Relaxed structures from a DFT study of the reaction O-InCl2* + H2O → O-InCl(OH)* + HCl (co-reactant's ligand exchange; following O-H* + InCl3 → O-InCl2* + HCl; the grafted In is bonded to one O and one OH of the surface) on hydroxylated wurtzite ZnO(0001), with 5.6 bridging OH per nm²

They can include metastable forms and reference structures, such as a clean host or a free molecule. Learned potentials proposed many of the starting structures, and made any amorphous part.

A slab (Cl2H13InO55Zn48), relaxed in r2SCAN+rVV10 with the first 54 atoms held:
119
Lattice="11.174 0 0 -5.587 9.677 0 0 0 32.5" pbc="T T F"
H 0.863 1.576 6
H 6.45 1.576 6
H 0.863 4.802 6
H 6.45 4.801 6
H 0.863 8.027 6
H 6.45 8.027 6
O 0.86 1.577 6.964
O 6.447 1.577 6.964
O 3.672 3.197 6.997
O 9.259 3.197 6.997
O 0.86 4.803 6.964
O 6.447 4.803 6.964
O -1.915 6.423 6.997
O 3.672 6.423 6.997
O 0.86 8.028 6.964
O 6.447 8.029 6.964
O -1.915 9.648 6.997
O 3.672 9.649 6.997
Zn 4.475 1.585 7.592
Zn 10.062 1.585 7.592
Zn 1.898 3.19 7.625
Zn 7.486 3.19 7.625
Zn -1.112 4.81 7.592
Zn 4.475 4.81 7.592
Zn -3.689 6.416 7.625
Zn 1.899 6.416 7.625
Zn -1.112 8.036 7.592
Zn 4.475 8.036 7.592
Zn -3.689 9.642 7.625
Zn 1.898 9.642 7.625
O 4.606 1.587 9.586
O 10.193 1.587 9.586
O 1.751 3.179 9.559
O 7.339 3.179 9.559
O -0.981 4.812 9.586
O 4.606 4.812 9.586
O 1.752 6.405 9.559
O 7.339 6.405 9.559
O -0.981 8.038 9.586
O 4.606 8.038 9.586
O -3.836 9.63 9.559
O 1.751 9.63 9.559
Zn 3.638 3.2 10.166
Zn 9.225 3.2 10.166
Zn -1.949 6.425 10.166
Zn 3.638 6.425 10.166
Zn -1.949 9.651 10.166
Zn 3.638 9.651 10.166
Zn 0.864 1.565 10.272
Zn 6.451 1.565 10.272
Zn 0.864 4.791 10.272
Zn 6.451 4.79 10.272
Zn 0.864 8.016 10.272
Zn 6.451 8.016 10.272
O 3.572 3.175 12.127
O 9.161 3.214 12.121
O -2.024 6.425 12.11
O -1.967 9.625 12.115
O 3.631 9.641 12.148
O 0.881 1.573 12.229
O 6.492 1.586 12.223
O 0.894 4.795 12.234
O 6.431 4.759 12.215
O 3.594 6.447 12.153
O 0.909 8.044 12.238
O 6.437 8.027 12.242
Zn 4.578 1.575 12.668
Zn 10.133 1.612 12.701
Zn -1.034 4.82 12.666
Zn 4.526 4.801 12.698
Zn -1.014 8.006 12.682
Zn 4.545 8.035 12.822
Zn 7.33 6.373 12.875
Zn -3.774 9.636 12.877
Zn 1.823 9.673 12.934
Zn 1.78 3.176 12.951
Zn 7.374 3.193 12.99
Zn 1.783 6.412 12.954
O 4.558 1.527 14.584
O 10.128 1.729 14.618
O 4.423 4.762 14.615
O -1.046 4.916 14.577
O -1.005 7.929 14.606
O 4.558 8.049 14.808
O 7.479 0.059 14.94
O 7.251 6.32 14.85
O -3.704 9.631 14.876
O 1.765 3.133 14.995
O 7.382 3.223 14.983
O 1.74 6.412 14.972
Zn 3.701 3.103 15.33
Zn -2.021 6.425 15.278
Zn -1.788 9.581 15.333
Zn 9.381 0.095 15.448
Zn -1.872 3.322 15.395
Zn 3.672 6.391 15.442
Zn 6.439 8.04 15.38
Zn 0.801 8.151 15.425
Zn 0.735 1.502 15.46
Zn 0.693 4.765 15.489
Zn 6.277 1.567 15.593
Zn 6.168 4.739 15.569
O 5.239 3.008 16.707
O -0.319 9.443 16.698
O 10.763 0.608 16.833
O -0.613 3.965 16.879
O 5.01 5.985 16.932
O -1.817 6.592 17.292
H 6.011 7.046 17.441
O -4.459 7.782 17.411
H -1.475 5.703 17.519
H 5.552 9.653 17.456
H 5.125 2.846 17.649
H -0.347 3.333 17.556
H 4.645 5.45 17.643
H -3.609 7.327 17.571
Cl 1.566 7.005 18.06
In -0.596 8.097 18.179
Cl -1.526 8.673 20.227

A slab (Cl2H13InO55Zn48), relaxed in r2SCAN+rVV10 with the first 54 atoms held:
119
Lattice="11.174 0 0 -5.587 9.677 0 0 0 32.5" pbc="T T F"
H 0.863 1.576 6
H 6.45 1.576 6
H 0.863 4.802 6
H 6.45 4.802 6
H 0.863 8.027 6
H 6.45 8.027 6
O 0.86 1.577 6.964
O 6.447 1.577 6.964
O 3.672 3.197 6.997
O 9.259 3.197 6.997
O 0.86 4.803 6.964
O 6.447 4.803 6.964
O -1.915 6.423 6.997
O 3.672 6.423 6.997
O 0.86 8.028 6.964
O 6.447 8.029 6.964
O -1.915 9.648 6.997
O 3.672 9.648 6.997
Zn 4.475 1.585 7.592
Zn 10.062 1.585 7.592
Zn 1.898 3.19 7.626
Zn 7.486 3.19 7.626
Zn -1.112 4.81 7.592
Zn 4.475 4.81 7.592
Zn -3.688 6.416 7.626
Zn 1.898 6.416 7.626
Zn -1.112 8.036 7.592
Zn 4.475 8.036 7.592
Zn -3.688 9.642 7.626
Zn 1.898 9.642 7.626
O 4.606 1.587 9.586
O 10.193 1.587 9.586
O 1.752 3.179 9.559
O 7.339 3.179 9.559
O -0.981 4.812 9.586
O 4.606 4.812 9.586
O 1.752 6.405 9.559
O 7.339 6.405 9.559
O -0.981 8.038 9.586
O 4.606 8.038 9.586
O -3.836 9.63 9.559
O 1.752 9.63 9.559
Zn 3.638 3.2 10.166
Zn 9.225 3.2 10.166
Zn -1.949 6.425 10.166
Zn 3.638 6.425 10.166
Zn -1.949 9.651 10.166
Zn 3.638 9.651 10.166
Zn 0.864 1.565 10.272
Zn 6.451 1.565 10.272
Zn 0.864 4.791 10.272
Zn 6.451 4.79 10.272
Zn 0.864 8.016 10.272
Zn 6.451 8.016 10.272
O 9.198 0.01 12.122
O 3.604 3.158 12.14
O 9.169 3.222 12.131
O 3.589 6.426 12.115
O -2 6.471 12.136
O -1.948 9.641 12.146
O 0.876 1.555 12.235
O 6.465 1.593 12.246
O 0.883 4.75 12.227
O 6.459 4.79 12.21
O 0.883 8.007 12.244
O 6.444 8.017 12.202
Zn 10.14 1.625 12.723
Zn -1.042 4.843 12.673
Zn 4.55 4.801 12.676
Zn 4.542 8.048 12.685
Zn 4.565 1.571 12.807
Zn -1.018 8.041 12.808
Zn 1.808 3.147 12.94
Zn 1.789 6.367 12.896
Zn 7.342 6.408 12.909
Zn -3.776 9.598 12.879
Zn 1.8 9.644 12.876
Zn 7.372 3.215 12.963
O 4.477 4.837 14.583
O -1.047 4.944 14.591
O 4.456 8.098 14.601
O 10.119 1.724 14.669
O 4.589 1.567 14.762
O -0.949 8.046 14.776
O -3.78 9.532 14.842
O 1.779 6.281 14.9
O 7.27 6.411 14.87
O 1.844 9.637 14.877
O 1.811 3.073 14.978
O 7.382 3.269 14.975
Zn -2.015 6.479 15.323
Zn 3.695 6.455 15.33
Zn 9.329 0.06 15.351
Zn 0.766 1.434 15.396
Zn 6.454 1.58 15.446
Zn 3.75 3.215 15.415
Zn -1.873 3.35 15.393
Zn 0.718 4.682 15.427
Zn 0.893 7.986 15.389
Zn 6.225 8.022 15.536
Zn -1.926 9.644 15.516
Zn 6.2 4.86 15.595
O 10.931 0.112 16.657
O 5.217 6.592 16.699
O 5.031 3.682 16.922
O -0.526 3.883 16.854
O -1.844 6.311 17.284
O 6.143 1.394 17.402
H -1.371 5.467 17.437
O -1.537 9.612 17.38
H 5.309 0.783 17.466
H 5.754 2.298 17.529
H 10.869 0.143 17.616
H -0.251 3.319 17.583
H 4.689 4.295 17.58
H 5.089 6.738 17.641
Cl 1.344 7.663 17.694
In -1.096 7.94 18.342
Cl -1.267 7.535 20.624

A slab (Cl2H11InO54Zn48), relaxed in r2SCAN+rVV10 with the first 54 atoms held:
116
Lattice="11.174 0 0 -5.587 9.677 0 0 0 32.5" pbc="T T F"
H 0.863 1.576 6
H 6.45 1.576 6
H 0.863 4.802 6
H 6.45 4.802 6
H 0.863 8.027 6
H 6.45 8.027 6
O 0.86 1.577 6.964
O 6.447 1.577 6.964
O 3.672 3.197 6.997
O 9.259 3.197 6.997
O 0.86 4.803 6.964
O 6.447 4.803 6.964
O -1.915 6.423 6.997
O 3.672 6.423 6.997
O 0.86 8.028 6.964
O 6.447 8.029 6.964
O -1.915 9.648 6.997
O 3.672 9.648 6.997
Zn 4.475 1.585 7.592
Zn 10.062 1.585 7.592
Zn 1.898 3.19 7.626
Zn 7.486 3.19 7.626
Zn -1.112 4.81 7.592
Zn 4.475 4.81 7.592
Zn -3.688 6.416 7.626
Zn 1.898 6.416 7.626
Zn -1.112 8.036 7.592
Zn 4.475 8.036 7.592
Zn -3.688 9.642 7.626
Zn 1.898 9.642 7.626
O 4.606 1.587 9.586
O 10.193 1.587 9.586
O 1.752 3.179 9.559
O 7.339 3.179 9.559
O -0.981 4.812 9.586
O 4.606 4.812 9.586
O 1.752 6.405 9.559
O 7.339 6.405 9.559
O -0.981 8.038 9.586
O 4.606 8.038 9.586
O -3.836 9.63 9.559
O 1.752 9.63 9.559
Zn 3.638 3.2 10.166
Zn 9.225 3.2 10.166
Zn -1.949 6.425 10.166
Zn 3.638 6.425 10.166
Zn -1.949 9.651 10.166
Zn 3.638 9.651 10.166
Zn 0.864 1.565 10.272
Zn 6.451 1.565 10.272
Zn 0.864 4.791 10.272
Zn 6.451 4.79 10.272
Zn 0.864 8.016 10.272
Zn 6.451 8.016 10.272
O 9.184 -0.001 12.141
O 3.601 3.158 12.14
O 9.2 3.221 12.124
O 3.591 6.406 12.134
O -1.992 6.467 12.132
O -1.962 9.608 12.122
O 0.872 1.566 12.225
O 6.473 1.605 12.238
O 0.901 4.767 12.233
O 6.448 4.8 12.21
O 6.414 8.008 12.195
O 0.896 8.028 12.261
Zn 4.556 1.542 12.729
Zn 10.142 1.611 12.732
Zn -1.026 4.848 12.675
Zn 4.55 4.788 12.715
Zn 4.526 8.037 12.72
Zn -1.014 8.036 12.82
Zn -3.792 9.594 12.843
Zn 1.802 3.149 12.939
Zn 7.398 3.232 12.918
Zn 1.79 6.385 12.928
Zn 7.349 6.42 12.898
Zn 1.791 9.672 12.925
O 4.489 4.739 14.645
O -1.009 4.951 14.59
O 4.414 8.057 14.648
O 4.557 1.448 14.663
O 10.131 1.695 14.68
O 7.29 6.431 14.848
O -0.943 8.036 14.781
O -3.828 9.513 14.775
O 7.457 3.312 14.906
O 7.383 0.085 14.961
O 1.814 3.059 14.982
O 1.786 6.317 14.955
Zn -2 6.466 15.337
Zn 9.311 0.05 15.371
Zn 0.778 1.4 15.4
Zn 6.354 1.738 15.402
Zn 3.75 3.085 15.366
Zn -1.818 3.347 15.379
Zn 0.745 4.689 15.444
Zn 3.713 6.382 15.363
Zn 0.887 8.041 15.418
Zn 6.228 8.011 15.541
Zn -1.976 9.602 15.507
Zn 6.263 4.846 15.578
O 10.94 0.047 16.652
O 5.379 3.094 16.661
O 5.291 6.411 16.68
O -0.491 3.874 16.856
O -1.864 6.321 17.293
O -2.102 9.607 17.377
H -1.355 5.514 17.493
H 10.953 0.05 17.613
H 5.268 2.906 17.598
H -0.201 3.302 17.572
H 5.205 6.413 17.638
Cl 1.157 8.016 17.74
In -1.348 8.072 18.332
Cl -1.405 7.575 20.608

A slab (ClH12InO55Zn48), relaxed in r2SCAN+rVV10 with the first 54 atoms held:
117
Lattice="11.174 0 0 -5.587 9.677 0 0 0 32.5" pbc="T T F"
H 0.863 1.576 6
H 6.45 1.576 6
H 0.863 4.802 6
H 6.45 4.801 6
H 0.863 8.027 6
H 6.45 8.027 6
O 0.86 1.577 6.964
O 6.447 1.577 6.964
O 3.672 3.197 6.997
O 9.259 3.197 6.997
O 0.86 4.803 6.964
O 6.447 4.803 6.964
O -1.915 6.423 6.997
O 3.672 6.423 6.997
O 0.86 8.028 6.964
O 6.447 8.029 6.964
O -1.915 9.648 6.997
O 3.672 9.649 6.997
Zn 4.475 1.585 7.592
Zn 10.062 1.585 7.592
Zn 1.898 3.19 7.625
Zn 7.486 3.19 7.625
Zn -1.112 4.81 7.592
Zn 4.475 4.81 7.592
Zn -3.689 6.416 7.625
Zn 1.899 6.416 7.625
Zn -1.112 8.036 7.592
Zn 4.475 8.036 7.592
Zn -3.689 9.642 7.625
Zn 1.898 9.642 7.625
O 4.606 1.587 9.586
O 10.193 1.587 9.586
O 1.751 3.179 9.559
O 7.339 3.179 9.559
O -0.981 4.812 9.586
O 4.606 4.812 9.586
O 1.752 6.405 9.559
O 7.339 6.405 9.559
O -0.981 8.038 9.586
O 4.606 8.038 9.586
O -3.836 9.63 9.559
O 1.751 9.63 9.559
Zn 3.638 3.2 10.166
Zn 9.225 3.2 10.166
Zn -1.949 6.425 10.166
Zn 3.638 6.425 10.166
Zn -1.949 9.651 10.166
Zn 3.638 9.651 10.166
Zn 0.864 1.565 10.272
Zn 6.451 1.565 10.272
Zn 0.864 4.791 10.272
Zn 6.451 4.79 10.272
Zn 0.864 8.016 10.272
Zn 6.451 8.016 10.272
O 3.597 3.191 12.109
O 9.176 3.224 12.144
O 3.591 6.42 12.125
O -1.994 6.456 12.144
O -1.985 9.612 12.133
O 3.584 9.667 12.13
O 0.878 1.538 12.219
O 6.487 1.595 12.215
O 0.86 4.769 12.242
O 6.476 4.784 12.218
O 6.445 8.029 12.218
O 0.897 8.028 12.256
Zn 4.569 1.567 12.648
Zn 10.141 1.602 12.692
Zn -1.059 4.84 12.73
Zn 4.568 4.803 12.675
Zn 4.54 8.048 12.695
Zn -1.012 8.037 12.791
Zn 7.371 0.001 12.947
Zn 1.8 3.136 12.889
Zn 1.788 6.381 12.904
Zn 7.345 6.413 12.914
Zn 7.369 3.19 12.995
Zn -3.791 9.613 12.95
O 4.544 1.576 14.547
O 10.128 1.652 14.623
O 4.52 4.805 14.592
O 4.451 8.068 14.623
O -1.069 4.937 14.688
O -0.936 8.032 14.753
O 1.835 3.07 14.885
O 1.793 6.276 14.934
O 7.287 6.424 14.883
O -3.78 9.586 14.935
O 7.377 0.058 14.964
O 7.396 3.212 14.992
Zn 9.294 0.04 15.341
Zn 3.741 3.169 15.292
Zn -1.872 3.261 15.346
Zn 3.726 6.409 15.319
Zn 3.709 0.014 15.39
Zn 0.745 4.637 15.35
Zn -2.009 6.513 15.361
Zn 0.92 8.023 15.396
Zn 0.701 1.521 15.552
Zn 6.252 4.81 15.571
Zn 6.224 8.029 15.562
Zn 6.18 1.588 15.662
O 10.881 0.018 16.681
O -0.232 3.312 16.671
O 5.264 3.25 16.677
O 5.273 6.448 16.695
O 4.891 0.386 16.922
O -1.863 6.956 17.314
O 1.201 7.763 17.382
H 10.77 0.043 17.635
H 5.102 3.037 17.6
H -0.312 3.439 17.621
H 5.12 6.458 17.644
H 1.403 6.848 17.601
H -2.474 6.561 17.942
In -0.629 8.482 18.118
Cl -0.933 8.229 20.426

A slab (ClH12InO55Zn48), relaxed in r2SCAN+rVV10 with the first 54 atoms held:
117
Lattice="11.174 0 0 -5.587 9.677 0 0 0 32.5" pbc="T T F"
H 0.863 1.576 6
H 6.45 1.576 6
H 0.863 4.802 6
H 6.45 4.801 6
H 0.863 8.027 6
H 6.45 8.027 6
O 0.86 1.577 6.964
O 6.447 1.577 6.964
O 3.672 3.197 6.997
O 9.259 3.197 6.997
O 0.86 4.803 6.964
O 6.447 4.803 6.964
O -1.915 6.423 6.997
O 3.672 6.423 6.997
O 0.86 8.028 6.964
O 6.447 8.029 6.964
O -1.915 9.648 6.997
O 3.672 9.649 6.997
Zn 4.475 1.585 7.592
Zn 10.062 1.585 7.592
Zn 1.898 3.19 7.625
Zn 7.486 3.19 7.625
Zn -1.112 4.81 7.592
Zn 4.475 4.81 7.592
Zn -3.689 6.416 7.625
Zn 1.899 6.416 7.625
Zn -1.112 8.036 7.592
Zn 4.475 8.036 7.592
Zn -3.689 9.642 7.625
Zn 1.898 9.642 7.625
O 4.606 1.587 9.586
O 10.193 1.587 9.586
O 1.751 3.179 9.559
O 7.339 3.179 9.559
O -0.981 4.812 9.586
O 4.606 4.812 9.586
O 1.752 6.405 9.559
O 7.339 6.405 9.559
O -0.981 8.038 9.586
O 4.606 8.038 9.586
O -3.836 9.63 9.559
O 1.751 9.63 9.559
Zn 3.638 3.2 10.166
Zn 9.225 3.2 10.166
Zn -1.949 6.425 10.166
Zn 3.638 6.425 10.166
Zn -1.949 9.651 10.166
Zn 3.638 9.651 10.166
Zn 0.864 1.565 10.272
Zn 6.451 1.565 10.272
Zn 0.864 4.791 10.272
Zn 6.451 4.79 10.272
Zn 0.864 8.016 10.272
Zn 6.451 8.016 10.272
O 3.593 3.191 12.11
O 9.178 3.228 12.144
O 3.597 6.421 12.122
O -1.994 6.457 12.144
O -1.983 9.612 12.134
O 3.582 9.668 12.135
O 0.88 1.54 12.22
O 6.49 1.592 12.218
O 0.858 4.766 12.237
O 6.475 4.778 12.216
O 6.444 8.03 12.217
O 0.895 8.031 12.255
Zn 4.569 1.569 12.647
Zn 10.142 1.607 12.688
Zn -1.056 4.843 12.738
Zn 4.567 4.8 12.672
Zn 4.541 8.048 12.699
Zn -1.012 8.037 12.795
Zn 1.796 3.142 12.899
Zn 1.789 6.378 12.89
Zn 7.343 6.411 12.904
Zn -3.79 9.613 12.945
Zn 7.373 3.188 12.996
Zn 1.782 9.674 12.956
O 4.546 1.578 14.546
O 10.132 1.666 14.62
O 4.521 4.8 14.59
O 4.458 8.071 14.629
O -1.063 4.95 14.694
O -0.937 8.032 14.761
O 1.829 3.079 14.897
O 1.803 6.278 14.899
O 7.276 6.417 14.87
O -3.779 9.582 14.93
O 7.379 0.041 14.987
O 7.403 3.205 14.993
Zn 9.305 0.052 15.321
Zn 3.738 3.168 15.294
Zn 3.725 6.404 15.311
Zn 3.707 0.018 15.389
Zn -1.864 3.275 15.357
Zn 0.752 4.663 15.395
Zn -2.022 6.516 15.353
Zn 0.917 7.996 15.402
Zn 0.709 1.522 15.539
Zn 6.253 4.804 15.561
Zn 6.233 8.024 15.565
Zn 6.177 1.584 15.665
O 10.883 0.035 16.681
O 5.269 3.249 16.676
O -0.245 3.339 16.682
O 5.268 6.45 16.693
O 4.87 0.397 16.935
O -2.023 7.054 17.293
O 1.04 7.536 17.377
H 10.804 0.112 17.636
H 5.102 3.039 17.599
H -0.317 3.503 17.627
H 5.13 6.432 17.644
H 1.854 7.818 17.804
H -2.535 6.556 17.936
In -0.695 8.472 18.11
Cl -0.904 8.297 20.437

A slab (ClH12InO55Zn48), relaxed in r2SCAN+rVV10 with the first 54 atoms held:
117
Lattice="11.174 0 0 -5.587 9.677 0 0 0 32.5" pbc="T T F"
H 0.863 1.576 6
H 6.45 1.576 6
H 0.863 4.802 6
H 6.45 4.802 6
H 0.863 8.027 6
H 6.45 8.027 6
O 0.86 1.577 6.964
O 6.447 1.577 6.964
O 3.672 3.197 6.997
O 9.259 3.197 6.997
O 0.86 4.803 6.964
O 6.447 4.803 6.964
O -1.915 6.423 6.997
O 3.672 6.423 6.997
O 0.86 8.028 6.964
O 6.447 8.029 6.964
O -1.915 9.648 6.997
O 3.672 9.648 6.997
Zn 4.475 1.585 7.592
Zn 10.062 1.585 7.592
Zn 1.898 3.19 7.626
Zn 7.486 3.19 7.626
Zn -1.112 4.81 7.592
Zn 4.475 4.81 7.592
Zn -3.688 6.416 7.626
Zn 1.898 6.416 7.626
Zn -1.112 8.036 7.592
Zn 4.475 8.036 7.592
Zn -3.688 9.642 7.626
Zn 1.898 9.642 7.626
O 4.606 1.587 9.586
O 10.193 1.587 9.586
O 1.752 3.179 9.559
O 7.339 3.179 9.559
O -0.981 4.812 9.586
O 4.606 4.812 9.586
O 1.752 6.405 9.559
O 7.339 6.405 9.559
O -0.981 8.038 9.586
O 4.606 8.038 9.586
O -3.836 9.63 9.559
O 1.752 9.63 9.559
Zn 3.638 3.2 10.166
Zn 9.225 3.2 10.166
Zn -1.949 6.425 10.166
Zn 3.638 6.425 10.166
Zn -1.949 9.651 10.166
Zn 3.638 9.651 10.166
Zn 0.864 1.565 10.272
Zn 6.451 1.565 10.272
Zn 0.864 4.791 10.272
Zn 6.451 4.79 10.272
Zn 0.864 8.016 10.272
Zn 6.451 8.016 10.272
O 3.622 3.164 12.13
O 9.171 3.231 12.142
O 3.561 6.396 12.14
O -1.988 6.451 12.145
O -1.986 9.631 12.136
O 3.64 9.658 12.109
O 0.877 1.588 12.203
O 6.474 1.609 12.21
O 6.466 4.784 12.228
O 0.88 8.024 12.246
O 6.438 7.985 12.203
O 0.882 4.791 12.255
Zn 4.582 1.555 12.739
Zn 10.145 1.617 12.688
Zn -1.04 4.837 12.729
Zn 4.56 4.794 12.705
Zn 4.537 8.012 12.691
Zn -1.024 8.042 12.788
Zn -3.838 9.615 12.843
Zn 1.813 9.676 12.845
Zn 1.821 3.161 12.909
Zn 7.364 6.397 12.934
Zn 7.37 3.188 13.001
Zn 1.768 6.413 12.97
O 10.157 1.68 14.615
O 4.499 4.767 14.633
O 4.462 8 14.617
O 4.604 1.47 14.674
O -1.029 4.926 14.682
O 7.519 0.077 14.779
O -1.001 8.078 14.753
O -3.935 9.582 14.788
O 1.881 3.105 14.911
O 7.336 6.396 14.913
O 7.407 3.205 15
O 1.731 6.408 15.056
Zn 9.381 0.024 15.275
Zn -1.858 3.27 15.347
Zn -2.054 9.659 15.272
Zn 3.789 3.1 15.361
Zn 0.773 4.679 15.415
Zn 3.692 6.379 15.354
Zn -1.95 6.491 15.388
Zn 0.722 1.553 15.524
Zn 6.226 7.979 15.515
Zn 0.874 8.208 15.453
Zn 6.254 4.776 15.586
Zn 6.335 1.478 15.701
O 5.318 3.118 16.725
O -0.217 3.324 16.678
O 5.273 6.387 16.695
O 5.362 9.676 16.687
O 0.547 9.456 16.954
O 3.13 0.235 17.253
O -1.47 6.843 17.311
H -3.366 9.643 17.434
H 10.706 0.038 17.617
H -0.248 3.385 17.636
H 5.146 3.08 17.67
H 5.168 6.411 17.65
H -1.721 6.216 17.996
In -0.926 8.75 18.088
Cl -1.101 8.445 20.402
